- Si–N bond-breaking reaction of Si(NHSiH$_3$)F$_2$-NHSiH$_3$ (a cluster representing silicon nitride) with HF and HCl in water, 3 additional explicit water molecules, 1 M preassociated etchant, associative pathway: r2SCAN-D4/SMD//B3LYP-D4 (remark: this method missed its lab check; the change with temperature is unreliable; ωB97M-V's Si-N barriers are far below those from measured etch rates) log10(k$_{Eyring}$/s⁻¹) per bond at 80 °C with 1 mol/L pre-associated etchant 4.8
- the aqueous cleavage of the Ge-O bond of Ge(OH)-OGeOH (a cluster model of GeO) by HF, 3 further explicit waters, etchant at 1 mol/L, associative path: LC-ωPBE-D3(BJ)/SMD//B3LYP-D4 (remark: this method missed its lab check; the change with temperature is unreliable; rough, as its top isn't a saddle) log10 of the Eyring rate constant per bond (s⁻¹) at 80 °C and 1 M etchant 7.7
- aqueous cleavage of the Si-H bond of SiH3-H by F⁻ with NH4⁺, 3 additional explicit water molecules, 1 M preassociated etchant, associative pathway: ωB97M-V/C-PCM//B3LYP-D4 (remark: this method missed its lab check; the change with temperature is unreliable) log10(k$_{Eyring}$/s⁻¹) per bond at 80 °C with 1 mol/L pre-associated etchant -0.7
- the aqueous cleavage of the Ga-N bond of GaCl2(H2O)-NHGa(OH)2(H2O) (a cluster model of GaN) by H2O2 (keeping its O-O bond), 3 further explicit waters, etchant at 1 mol/L, a path on which the metal first binds the new group: PBE0-D3(BJ)/SMD//B3LYP-D4 (remark: this method missed its lab check; the change with temperature is unreliable; the metal has fewer neighbors than in many solids, so may react far more easily than its film; the metal may hold too few waters; ωB97M-V's barriers on metals are below measured ones; forms with a further bridge, which can be much lower, were left out) log10 of the Eyring rate constant per bond (s⁻¹) at 80 °C and 1 M etchant -0.6
- Si-Si bond of Si(OH)F-Si on an edge of an H-terminated ten-atom silicon cluster (a (100) surface model), oxidized by H$_2$O$_2$ in the presence of HCl in water, multi-step oxidation pathway, 3 extra explicit waters, 1 mol L⁻¹ pre-associated etchant: r2SCAN-D4/SMD//B3LYP-D4 (remark: this method missed its lab check; the change with temperature is unreliable) log10(k$_{Eyring}$/s⁻¹) per bond at 80 °C with 1 mol/L pre-associated etchant 4.1
- aqueous GaF$_2$(H$_2$O)-OGa(OH)$_2$(H$_2$O) + HF$_2$⁻ reaction (Ga–O cleavage, Ga$_2$O$_3$ cluster model), microsolvated by 3 extra waters, 1 mol/L etchant, metal binds the entering ligand first: ωB97M-V/C-PCM//B3LYP-D4 (remark: this method missed its lab check; the change with temperature is unreliable; the metal has fewer neighbors than in many solids, so may react far more easily than its film; the metal may hold too few waters; ωB97M-V's barriers on metals are below measured ones; forms with a further bridge, which can be much lower, were left out) log10 of the Eyring rate constant per bond (s⁻¹) at 80 °C and 1 M etchant 7.3
- aqueous In(OH)$_2$(H$_2$O)-OIn(OH)$_2$(H$_2$O) + OH⁻ reaction (In–O cleavage, In$_2$O$_3$ cluster model), hydrolysis reaction, 3 additional explicit waters, etchant concentration 1 mol/L: PBE0-D3(BJ)/SMD//B3LYP-D4 (remark: this method missed its lab check; the change with temperature is unreliable; the metal has fewer neighbors than in many solids, so may react far more easily than its film; the metal may hold too few waters; ωB97M-V's barriers on metals are below measured ones; forms with a further bridge, which can be much lower, were left out) log10 of the Eyring rate constant per bond (s⁻¹) at 80 °C and 1 M etchant 10.0
- attack of aqueous F⁻ on the oxide of SiGe (modeled by the Ge(OH)$_3$-OSiH$_3$ cluster) with rupture of the Ge–O bond, explicit solvation by 6 further H2O, 1 mol dm⁻³ etchant, by an associative mechanism: LC-ωPBE-D3(BJ)/SMD//B3LYP-D4 (remark: this method missed its lab check; the change with temperature is unreliable) log10 of the Eyring rate constant per bond (s⁻¹) at 80 °C and 1 M etchant 2.7